DFT results

[HSE03] Ga2InTi (P4/mmm, #123) (remark: without LO-TO splitting): ω_max(Γ) = 220 cm^-1
[PET-OMAD-S (machine-learned potential)] Si3Sn (R3m, #160), fixed GeSi3 cell (remark: without LO-TO splitting): ω_max(Γ) = 528 cm^-1
[DFT-PBEsol] CsHgNaO2 (I4mm, #107) (remark: without LO-TO splitting): ω_max(Γ) = 632 cm^-1
[DFT-PBEsol] MgPd6Sc (P4/mmm, #123) (remark: without LO-TO splitting): ω_max(Γ) = 261 cm^-1
[SOGGA] HgAl2 (Fm-3m), on the lattice of AuAl2 (remark: without LO-TO splitting): ω_max(Γ) = 290 cm^-1
[DFT-PBEsol] Sn2Ti (I4/mcm, #140) (remark: without LO-TO splitting): ω_max(Γ) = 270 cm^-1
[DFT-PBEsol] Ag2CuSiTe4 (I-42m, #121), +3% [001] uniaxial strain, lateral dimensions fixed (remark: without LO-TO splitting): ω_max(Γ) = 308 cm^-1
[DFT-PBEsol] Al3AsP2 (P3m1, #156) (remark: without LO-TO splitting): ω_max(Γ) = 435 cm^-1